First-principles data

LaMgNiN3 (Cm, No. 8) by r2SCAN meta-GGA → ΔH_f -0.55 eV/atom
AuGaZrO4 (P2/c) by r2SCAN meta-GGA → ΔH_f -2.28 eV/atom
HgBeO2 (I213, No. 199) by r²SCAN+rVV10 → ΔH_f -1.49 eV/atom
Cu6InP3 (P4/mmm, No. 123) by r²SCAN+rVV10 → ΔH_f 0.10 eV/atom
V3As7 (P-3m1, No. 164) by r²SCAN+rVV10 → ΔH_f -0.20 eV/atom
Au2RuO5 (Pmma, No. 51) by r2SCAN meta-GGA → ΔH_f -0.50 eV/atom
LaMnRhO4 (P21/c, No. 14) by r²SCAN+U → ΔH_f -2.25 eV/atom
Bi2IrTe5 (P-1) by r²SCAN+rVV10 → ΔH_f -0.24 eV/atom
Sb2TeS2 (Pnma, No. 62) by r²SCAN+rVV10 → ΔH_f -0.23 eV/atom
Sn5C (P2/m, No. 10) by r2SCAN meta-GGA → ΔH_f 0.08 eV/atom
AgZn2InSe4 (P-3m1, No. 164) by HSEsol → ΔH_f -0.64 eV/atom
Li3Fe2O5 (Cm, No. 8) by r²SCAN+U → ΔH_f -1.89 eV/atom
NbVO5 (P4/n) by r2SCAN meta-GGA → ΔH_f -2.71 eV/atom
Cr3SnC (Cmcm) by r2SCAN meta-GGA → ΔH_f 0.10 eV/atom
Sr3RuSb3 (P3m1, No. 156) by r2SCAN meta-GGA → ΔH_f -0.92 eV/atom
LiSr2BiTe (P4/nmm, No. 129) by vdW-DF3-opt2 → ΔH_f -1.23 eV/atom
Co3Al2 (I4/mmm, No. 139) by r²SCAN+rVV10 → ΔH_f -0.37 eV/atom
monoclinic Cu2SiS3 by r2SCAN meta-GGA → ΔH_f -0.55 eV/atom
CsCe(BO3)F2 (P-1) by r²SCAN+rVV10 → ΔH_f -3.19 eV/atom
LiFe4N4 (P-43m, No. 215) by r2SCAN meta-GGA → ΔH_f -0.09 eV/atom
HfTiMn4 (Cmc21) by r2SCAN meta-GGA → ΔH_f -0.14 eV/atom
NiSc2O5 (P-1, No. 2) by HSE06 hybrid DFT → ΔH_f -2.59 eV/atom
magnesium metasilicate (Pmma, No. 51) by r2SCAN meta-GGA → ΔH_f -2.96 eV/atom [measured: MgSiO3 (enstatite, Pbca): formation enthalpy = -1549 kJ/mol (298 K)]
ScFe4Be8 (I4/mmm) by r2SCAN meta-GGA → ΔH_f -0.16 eV/atom